Ga<sub>2</sub>In<sub>4</sub>P<sub>5</sub>As (No. 8), neutral In vacancy defect (site 1 of 4), simulation box of 36 atoms
functional: r2SCAN meta-GGA
mean radial shift ⟨Δr⟩ of the defect's first neighbours (negative if inward): -0.161 Å
largest atomic shift in the host crystal: 0.457 Å

Sn<sub>4</sub>Pb<sub>2</sub>S<sub>3</sub>Se<sub>3</sub> (No. 10)
functional: r2SCAN meta-GGA
average volume per atom: 26.6 Å³/atom

Cu<sub>2</sub>La<sub>4</sub>O (No. 139), (100) surface, 12.3 Å thick
functional: HISS
remark: doubtful: it includes the strain energy of another functional's geometry
surface energy: 0.89 J/m2

PbAt<sub>2</sub> (No. 166), freestanding sheet, 2 layers thick
functional: GGA-PBEsol
CBM effective mass: 0.18 m0